α-aluminum oxide (R-3c), complex formed by a substitutional Y impurity at the Al site and interstitial O, lowest-energy configuration for each charge state; DD-r2SCAN (remark: the supercell may bias an open shell's anisotropy; not checked against measurements); lowest principal value of the force dipole tensor at defect charge q = +1, Fermi level at the top of the valence band (positive when it dilates the crystal): 30.4 eV; middle of the three eigenvalues of the elastic dipole P, charge state q = +1, Fermi level pinned at the VBM, P > 0 for expansion: 35.1 eV; largest principal elastic dipole component, q = +1, Fermi level referenced to and set at the VBM (positive sign for lattice dilation): 46.6 eV
wurtzite GaN (P63mc), Cd on Ga's site next to Mg on Ga's site, in its lowest form at each charge; DD-r2SCAN (remark: not checked against measurements); lowest principal elastic dipole moment at charge 0 (positive sign: defect expands the lattice): 12.0 eV; intermediate eigenvalue of the elastic dipole tensor in charge state 0 (positive for lattice expansion): 15.2 eV; largest eigenvalue of the defect force-dipole tensor at charge 0 (positive when the defect expands the lattice): 19.6 eV
4H-silicon carbide, complex formed by C on the Si site and a substitutional Ti impurity at the Si site, lowest-energy configuration for each charge state; r²SCAN (remark: not checked against measurements); lowest principal value of the force dipole tensor at defect charge q = -1, Fermi level at the top of the valence band (positive when it dilates the crystal): -8.7 eV; middle of the three eigenvalues of the elastic dipole P, charge state q = -1, Fermi level pinned at the VBM, P > 0 for expansion: -5.2 eV; largest principal elastic dipole component, q = -1, Fermi level referenced to and set at the VBM (positive sign for lattice dilation): 0.5 eV
baddeleyite-type hafnia, complex formed by a substitutional Al impurity at the Hf site and a substitutional W impurity at the Hf site, lowest-energy configuration for each charge state; HSE (remark: the supercell may bias an open shell's anisotropy; not checked against measurements); lowest principal value of the force dipole tensor at defect charge q = -1, Fermi level at the top of the valence band (positive when it dilates the crystal): -19.9 eV; middle of the three eigenvalues of the elastic dipole P, charge state q = -1, Fermi level pinned at the VBM, P > 0 for expansion: -8.7 eV; largest principal elastic dipole component, q = -1, Fermi level referenced to and set at the VBM (positive sign for lattice dilation): -6.2 eV
diamond cubic silicon (Fd-3m), complex formed by a Ga substitutional and a Fe interstitial defect, lowest-energy configuration for each charge state; r²SCAN; lowest principal value of the force dipole tensor at defect charge q = +1, Fermi level at the top of the valence band (positive when it dilates the crystal): 3.2 eV; middle of the three eigenvalues of the elastic dipole P, charge state q = +1, Fermi level pinned at the VBM, P > 0 for expansion: 4.6 eV; largest principal elastic dipole component, q = +1, Fermi level referenced to and set at the VBM (positive sign for lattice dilation): 5.6 eV
quartz (silicon dioxide) (P3₂21), complex formed by a substitutional C impurity at the O site and a substitutional P impurity at the Si site, lowest-energy configuration for each charge state; HSE (remark: the supercell may bias an open shell's anisotropy; not checked against measurements); lowest principal elastic dipole moment at charge 0 (positive sign: defect expands the lattice): -2.8 eV; intermediate eigenvalue of the elastic dipole tensor in charge state 0 (positive for lattice expansion): -0.7 eV; largest eigenvalue of the defect force-dipole tensor at charge 0 (positive when the defect expands the lattice): 3.3 eV
HfZrO4 (Pc), La on Hf's site next to Ti on Hf's site, an ordered alloy, in its lowest form at each charge; DD-r2SCAN (remark: the pair may not be bound; the supercell may bias an open shell's anisotropy; not checked against measurements); lowest principal value of the force dipole tensor at defect charge q = -3, Fermi level at the top of the valence band (positive when it dilates the crystal): 17.0 eV; middle of the three eigenvalues of the elastic dipole P, charge state q = -3, Fermi level pinned at the VBM, P > 0 for expansion: 27.8 eV; largest principal elastic dipole component, q = -3, Fermi level referenced to and set at the VBM (positive sign for lattice dilation): 38.8 eV
beta-gallium(III) oxide (C2/m), complex formed by a substitutional Ca impurity at the Ga site and interstitial Ga, lowest-energy configuration for each charge state; DD-r2SCAN (remark: not checked against measurements); lowest principal value of the force dipole tensor at defect charge q = +2, Fermi level at the top of the valence band (positive when it dilates the crystal): 14.7 eV; middle of the three eigenvalues of the elastic dipole P, charge state q = +2, Fermi level pinned at the VBM, P > 0 for expansion: 19.0 eV; largest principal elastic dipole component, q = +2, Fermi level referenced to and set at the VBM (positive sign for lattice dilation): 35.1 eV
cubic diamond (carbon), Pd substitutional, lowest-energy configuration for each charge state; HSE (remark: the spin is unsure); lowest principal elastic dipole moment at charge 0 (positive sign: defect expands the lattice): 26.8 eV; intermediate eigenvalue of the elastic dipole tensor in charge state 0 (positive for lattice expansion): 42.1 eV; largest eigenvalue of the defect force-dipole tensor at charge 0 (positive when the defect expands the lattice): 42.1 eV
zircon-type ZrSiO₄, complex formed by a substitutional Al impurity at the Si site and a substitutional P impurity at the Si site, lowest-energy configuration for each charge state; HSE (remark: not checked against measurements); lowest principal elastic dipole moment at charge 0 (positive sign: defect expands the lattice): 3.5 eV; intermediate eigenvalue of the elastic dipole tensor in charge state 0 (positive for lattice expansion): 3.5 eV; largest eigenvalue of the defect force-dipole tensor at charge 0 (positive when the defect expands the lattice): 6.4 eV
B4 zinc(II) oxide, complex formed by a substitutional Cu impurity at the Zn site and a substitutional In impurity at the Zn site, lowest-energy configuration for each charge state; HSEsol (remark: not checked against measurements); lowest principal value of the force dipole tensor at defect charge q = +1, Fermi level at the top of the valence band (positive when it dilates the crystal): 5.1 eV; middle of the three eigenvalues of the elastic dipole P, charge state q = +1, Fermi level pinned at the VBM, P > 0 for expansion: 8.0 eV; largest principal elastic dipole component, q = +1, Fermi level referenced to and set at the VBM (positive sign for lattice dilation): 10.3 eV
rhombohedral perovskite LAO, complex formed by a substitutional Ca impurity at the La site and a substitutional Ca impurity at the La site, lowest-energy configuration for each charge state; DD-r2SCAN (remark: rough, as the host's stress is far from linear; the supercell may bias an open shell's anisotropy; not checked against measurements); lowest principal value of the force dipole tensor at defect charge q = +1, Fermi level at the top of the valence band (positive when it dilates the crystal): -8.8 eV; middle of the three eigenvalues of the elastic dipole P, charge state q = +1, Fermi level pinned at the VBM, P > 0 for expansion: -2.2 eV; largest principal elastic dipole component, q = +1, Fermi level referenced to and set at the VBM (positive sign for lattice dilation): -0.1 eV
wurtzite aluminum nitride, complex formed by a substitutional Ca impurity at the Al site and a substitutional Ge impurity at the Al site, lowest-energy configuration for each charge state; DD-r2SCAN (remark: not checked against measurements); lowest principal value of the force dipole tensor at defect charge q = +1, Fermi level at the top of the valence band (positive when it dilates the crystal): 13.9 eV; middle of the three eigenvalues of the elastic dipole P, charge state q = +1, Fermi level pinned at the VBM, P > 0 for expansion: 15.6 eV; largest principal elastic dipole component, q = +1, Fermi level referenced to and set at the VBM (positive sign for lattice dilation): 20.7 eV
bromellite (beryllia), complex formed by a substitutional F impurity at the O site and a substitutional Li impurity at the Be site, lowest-energy configuration for each charge state; HSEsol (remark: not checked against measurements); lowest principal value of the force dipole tensor at defect charge q = +1, Fermi level at the top of the valence band (positive when it dilates the crystal): 8.1 eV; middle of the three eigenvalues of the elastic dipole P, charge state q = +1, Fermi level pinned at the VBM, P > 0 for expansion: 9.1 eV; largest principal elastic dipole component, q = +1, Fermi level referenced to and set at the VBM (positive sign for lattice dilation): 9.9 eV
cubic scandia, As interstitial defect, in the energetically most favorable arrangement on its migration route; HSE (remark: not checked against measurements); lowest principal value of the force dipole tensor at defect charge q = -1, Fermi level at the top of the valence band (positive when it dilates the crystal): 16.9 eV; middle of the three eigenvalues of the elastic dipole P, charge state q = -1, Fermi level pinned at the VBM, P > 0 for expansion: 20.2 eV; largest principal elastic dipole component, q = -1, Fermi level referenced to and set at the VBM (positive sign for lattice dilation): 33.7 eV
monoclinic zirconium dioxide, complex formed by a substitutional Cl impurity at the O site and a substitutional Nb impurity at the Zr site, lowest-energy configuration for each charge state; HSE (remark: the supercell may bias an open shell's anisotropy; not checked against measurements); lowest principal elastic dipole moment at charge 0 (positive sign: defect expands the lattice): -2.3 eV; intermediate eigenvalue of the elastic dipole tensor in charge state 0 (positive for lattice expansion): 4.2 eV; largest eigenvalue of the defect force-dipole tensor at charge 0 (positive when the defect expands the lattice): 19.0 eV
HfSiO4 (I41/amd), F on O's site next to P on Si's site, in its lowest form at each charge; HSE (remark: not checked against measurements); lowest principal value of the force dipole tensor at defect charge q = -4, Fermi level at the top of the valence band (positive when it dilates the crystal): 18.7 eV; middle of the three eigenvalues of the elastic dipole P, charge state q = -4, Fermi level pinned at the VBM, P > 0 for expansion: 26.5 eV; largest principal elastic dipole component, q = -4, Fermi level referenced to and set at the VBM (positive sign for lattice dilation): 36.9 eV
C-type yttria, complex formed by a substitutional Hf impurity at the Y site and an O monovacancy, lowest-energy configuration for each charge state; DD-r2SCAN (remark: a doubtful electronic state; not checked against measurements); lowest principal value of the force dipole tensor at defect charge q = -1, Fermi level at the top of the valence band (positive when it dilates the crystal): -3.8 eV; middle of the three eigenvalues of the elastic dipole P, charge state q = -1, Fermi level pinned at the VBM, P > 0 for expansion: 0.5 eV; largest principal elastic dipole component, q = -1, Fermi level referenced to and set at the VBM (positive sign for lattice dilation): 2.7 eV
cubic boron nitride, Si interstitial defect, in the energetically most favorable arrangement on its migration route; r²SCAN (remark: not checked against measurements); lowest principal elastic dipole moment at charge 0 (positive sign: defect expands the lattice): 25.7 eV; intermediate eigenvalue of the elastic dipole tensor in charge state 0 (positive for lattice expansion): 39.2 eV; largest eigenvalue of the defect force-dipole tensor at charge 0 (positive when the defect expands the lattice): 67.2 eV
diamond-cubic germanium (Fd-3m), vanadium interstitial defect, lowest-energy configuration for each charge state; r²SCAN; lowest principal value of the force dipole tensor at defect charge q = +1, Fermi level at the top of the valence band (positive when it dilates the crystal): 4.7 eV; middle of the three eigenvalues of the elastic dipole P, charge state q = +1, Fermi level pinned at the VBM, P > 0 for expansion: 6.0 eV; largest principal elastic dipole component, q = +1, Fermi level referenced to and set at the VBM (positive sign for lattice dilation): 6.0 eV